crystal; symmetry; system; functional; remark; result
Ti7SiN8; No. 225; N vacancy hopping, path: the easiest; r2SCAN on a learned potential's paths; -; activation energy for migration 2.38 eV
Tb3Si2S8I(110); No. 15; I-terminated, with Tb beneath, from the bulk band edges; DFT-r2SCAN; 4f levels left out; valence band maximum below the vacuum level 6.62 eV
SnCdAg2Se3S; No. 8; V(Cd), in the growth that favours it most; r2SCAN+rVV10 with HSE06 band edges; -; "defect formation energy of the 0 charge state for EF at the valence band edge 1.57 eV; defect formation energy of the -2 charge state for EF at the valence band edge 2.25 eV"
HZO (HfZrO4); No. 7; H(i)–V(Hf) center, an ordered alloy; DFT-HSE06; v_Hf–H_i(-5) may not be converged; magnetic moment (q = -5) 0 Bohr magnetons